A C atom (in C2H5; bonded to 3 H and C; one of 2 alike) of reacted GaEt3 (split into C2H5Ga (on N) and 2 × C2H5 (on Si)) on clean β-Si3N4(0001) slab (adsorbate coverage of 0.67 per nm²) was studied in r²SCAN+rVV10 (remark: the surface is metastable, as it has a lower form; other products may be lower), where its d_C-H equals 1.09 Å, its d(C–C) equals 1.53 Å and its height along the surface normal, measured from the adsorbate-free slab's topmost heavy atom equals 2.6 Å.

Within r²SCAN+rVV10, a C atom (bonded to 3 H and C; 2.6 Å above the adsorbate-free surface's top heavy atom) of intact adsorbed AlEt2Cl on silanol-terminated SiO2 (α-cristobalite, (101) face) with 4.9 single ≡Si–OH sites per nm² (adsorbate coverage of 0.61 per nm²) is found to have a d_C-H of 1.09 Å and a d(C–C) of 1.54 Å.

Within r²SCAN+rVV10, a C atom (in C8H20N2OTa; bonded to 3 H and C; C-C 1.53 Å; one of 3 alike) of the adsorbed product of the step O-Ta(NtBu)(NEt2)2* + H2O → O-Ta(NtBu)(NEt2)(OH)* + HNEt2 (earlier: Ta(NtBu)(NEt2)3 binds at O-H and loses NEt2 as HNEt2) on (-111)-oriented monoclinic HfO2 after surface hydroxylation (2.3 × 10¹⁴ terminal and 2.3 × 10¹⁴ bridging OH groups/cm²) (adsorbate coverage of 0.76 per nm²) (remark: the product may have lower forms) is found to have a d_C-H of 1.09 Å and a height along the surface normal, measured from the adsorbate-free slab's topmost heavy atom of 2.6 Å.

A C atom (in C5H7CuO2; bonded to H and 2 C) of the adsorbed product of the step Si-H* + Cu(acac)2 → Si-Cu(acac)* + Hacac on hydrogen-passivated Si(100)-2×1 surface with a single H on every dimer atom (adsorbate coverage of 0.85 per nm²) was studied in r²SCAN+rVV10 (remark: the product may have lower forms), where its d_C-H equals 1.08 Å, its d(C–C) equals 1.40 Å and its height along the surface normal, measured from the adsorbate-free slab's topmost heavy atom equals 3.7 Å.

A C atom (in CHO2; bonded to H and 2 O) of reacted HCOOH (split into CHO2 (on Sn) and H (on O)) on bare rutile-phase SnO2 (110) substrate (adsorbate coverage of 0.78 per nm²) was studied in r²SCAN+rVV10 (remark: other products may be lower), where its d_C-H equals 1.10 Å, its length of the shortest carbon–oxygen bond equals 1.26 Å, its d_max(C–O) equals 1.27 Å and its height along the surface normal, measured from the adsorbate-free slab's topmost heavy atom equals 1.2 Å.

Within r²SCAN+rVV10, a C atom (bonded to 2 H, C and S) of intact adsorbed EtSH on clean 4H-SiC (11-20) (adsorbate coverage of 0.93 per nm²) (remark: at best metastable, as a reacted form is lower) is found to have a d_C-H of 1.09 Å, a d(C–C) of 1.51 Å, a d_C-S of 1.84 Å and a height along the surface normal, measured from the adsorbate-free slab's topmost heavy atom of 3.0 Å.

Within r²SCAN+rVV10, a C atom (in C2H5Zn; bonded to 2 H, C and Zn) of the adsorbed product of the step O-H* + ZnEt2 → O-ZnEt* + C2H6 on chlorinated α-Al2O3 (0001), terminal Cl at 5.1 nm⁻², bridging OH at 5.1 nm⁻² (adsorbate coverage of 0.73 per nm²) (remark: the product may have lower forms) is found to have a d_C-H of 1.09 Å, a d(C–C) of 1.52 Å, a d_C-Zn of 1.94 Å and a height along the surface normal, measured from the adsorbate-free slab's topmost heavy atom of 0.9 Å.

Within r²SCAN+rVV10, a C atom (in C4H10AlO; bonded to 3 H and C; one of 2 alike) of the adsorbed product of the step O-H* + AlMe2(OiPr) → O-AlMe(OiPr)* + CH4 on hydroxylated β-Ga2O3(010), with 5.8 terminal OH and 5.8 bridging OH per nm² (coverage 0.73 per nm²) (remark: the product may have lower forms) is found to have a d_C-H of 1.09 Å, a d(C–C) of 1.52 Å and a height along the surface normal, measured from the adsorbate-free slab's topmost heavy atom of 1.6 Å.